Calculated properties

| Formula | Space group | Case | Functional | Remark | Result |
|---|---|---|---|---|---|
| Mo(110) with a single adatom | - | reaction Mo(acac)2* → Mo(acac)2(g) at the added Mo atom (originally bonded to 4 Mo), 1.75 nm² surface cell | RPBE//r2SCAN+rVV10 | not checked against measurements; a state may be metastable | desorption energy of the etch product 3.22 eV |
| gaseous GeF4(NH3)⁺ | - | doublet, in loosely held pieces, cation of: amminetetrafluorogermanium | ωB97X-D3(BJ) | - | shortest Ge-F distance 1.682 Å; Ge-N distance 4.430 Å |
| TiC | Fm-3m, No. 225 | V_C–H complex, H coordinated by 6 Ti, vacancy formation energy included, H referenced to H2 gas and removed C to elemental C | r2SCAN | not checked against measurements | solution energy (without zero-point energy) -0.14 eV; solution energy (with zero-point energy) -0.12 eV |
| gas-phase reaction AsH2(SH) → AsH2 + SH | - | - | CCSD(T)//PBE0-D3(BJ) | not checked against measurements | bond dissociation enthalpy at 298 K 247.0 kJ/mol |
| amorphous HfO2 with 6.7 OH per nm² | - | reaction O-H* + Ru(tmm)(CO)3 → O-Ru(CO)3(tmm·H)* (Ru(tmm)(CO)3 = tricarbonyl(trimethylenemethane)ruthenium) at a full inhibitor layer of butylphosphonic acid (bound by BuPO3H2 + OH* → PC4H10O3* + H2O; 3.3 per nm²), less one molecule per cell,, 1.19 nm² cell, gas at 10 Pa | transition-state theory on r2SCAN+rVV10 | not checked against measurements; from a constrained structure, not a true saddle; one patch of a glass that a learned potential made; the true top may be higher; with estimated vibrations | Arrhenius activation energy of the reaction from the adsorbed state (250 °C) 1.25 eV; log10 of the prefactor of the reaction from the adsorbed state in s⁻¹ (250 °C) 11.9; log10 of the rate constant of the reaction from the adsorbed state in s⁻¹ (250 °C) -0.1; log10 of the forward rate per site in s⁻¹, ignoring the reverse reaction (250 °C) -6.1 |
| (101) surface of α-cristobalite SiO2 with 4.9 Q³ silanols/nm² | - | band of the O-H stretch of hydrogen-bonded OH bonded to Si (the higher in wavenumber of 2 such; one mode per cell) at the reacting site after the step O-H* + SiPh(OMe)3 → O-SiPh(OMe)2* + MeOH, cell area 1.6 nm² | PBEsol | not checked against measurements; the product may have lower forms | infrared intensity (per cell, field normal to the surface) 260 km/mol |
| Si3H8* dissociation to SiH3SiHSiH3* + H* on Si-terminated IrSi(011) (cell axes ordered b < a < c) | - | - | r2SCAN+rVV10//rev-vdW-DF2 | the same calculation in rev-vdW-DF2 missed its lab check; it probably has a faster way to split; no saddle was found on the path; the top lies below the separated reactants or products | energy of the proposed path's top above the adsorbed reactant -0.02 eV; energy of the proposed path's top relative to the gas-phase reactant -0.71 eV |
| low-density a-InGaZnO4 (ρ = 5.53 g/cm³) | - | Ga atom (bonded to 4 O; 3.76 Å from the defect) at an O vacancy (charge 0; the missing O was bonded to 1 In, 1 Ga and 1 Zn; nearest metals Ga at 1.5 Å, Zn at 1.7 Å, In at 2.1 Å, Ga at 2.8 Å and Ga at 3.3 Å) | r2SCAN | such values missed their lab check; a learned potential made the glass | quadrupole coupling C_Q of ⁷¹Ga 13.7 MHz; field-gradient asymmetry η 0.04 |
| the gas-phase reaction RuCp(dmpd) + NH3 → Ru(dmpd)(NH2) + CpH | - | dmpd: 2,4-dimethylpentadienyl | ωB97M-V//PBE0-D3(BJ) | not checked against measurements; the saddle lies below the separated products; the barrier from the reactants' complex may be much higher | activation enthalpy at 298 K (one step, from separated reactants) 201.8 kJ/mol; Gibbs energy of activation at 298 K and 1 bar (one step, from separated reactants) 251 kJ/mol; Gibbs energy of activation at 500 K and 1 bar (one step, from separated reactants) 284 kJ/mol; Gibbs energy of activation at 700 K and 1 bar (one step, from separated reactants) 317 kJ/mol |
| polar orthorhombic ZrO2 (space group Pca2₁) | - | stress-free, uniform polarization reversal through the tetragonal structure | r2SCAN+rVV10 | not checked against measurements | switching barrier 42.2 meV per formula unit |
| amorphous Si3N4 with surface densities of 4.3 NH2 and 4.3 NH per nm² | - | Mo(CO)6 adsorbed on a full inhibitor layer of 1,2,4-triazole (bound by triazole + NH2* → C2H2N3* + NH3; 3.4 per nm²), less one molecule per cell,, 1.16 nm² supercell, gas pressure 10 Pa | transition-state theory on HSE06-D3(BJ)//r2SCAN+rVV10 | not checked against measurements; one patch of a glass that a learned potential made; the slab has a lower form; with estimated vibrations | log10 of the equilibrium fractional coverage by the intact molecule, ignoring reactions (250 °C) -5.8 |
| Hf(MeCp)2Me(OMe) adsorbed on Si(100)-(2×1), with one Cl on each dimer atom | - | coverage 0.42 per nm², intact | r2SCAN+rVV10 | at best metastable, as a reacted form is lower in r2SCAN+rVV10 | net Bader charge on the adsorbate 0.02 e; vacuum level shift on adsorption -0.19 eV |
| H diffusion in tetragonal WSi2 from the subsurface toward the Si-terminated (112) facet | - | H_sub → H_ads at 1.2 atoms nm⁻², minimum-energy sites, subsurface site taken within the first 2.15 Å | BEEF-vdW on rescaled rev-vdW-DF2 geometries | not checked against measurements | overall barrier (without zero-point energy) 0.55 eV |
| erbium-doped wurtzite AlN (33.3% of cation sites) | - | stress-free, one Al32Er16N48 SQS, homogeneous ferroelectric reversal along the path through the layered-hexagonal nonpolar reference | PBEsol | the same calculation in r2SCAN+rVV10 missed its lab check; real films switch at far lower fields | intrinsic coercive field from the path's steepest slope (forward) 18.9 MV/cm; intrinsic coercive field from the path's steepest slope (backward) 19.3 MV/cm |
| La/Ta-codoped Hf0.5Zr0.5O2 in the antipolar Pbca phase, 12.5 cation% La and 12.5 cation% Ta | - | cell and ions relaxed to zero stress, single Hf12Zr12La4Ta4O64 SQS cell | r2SCAN+rVV10 | not checked against measurements; the polar phase is strongly distorted | energy relative to the polar Pca21 phase -4.7 meV per formula unit |
| single Re atom on freestanding pristine graphene | - | - | rev-vdW-DF2 on r2SCAN+rVV10 geometries | the same calculation in r2SCAN+rVV10 missed its lab check; a second code binds it more weakly | binding energy (at its deepest site, against the free atom, positive if bound) 0.05 eV; energy relative to the free atom (at the transition state for passing through) 5.11 eV |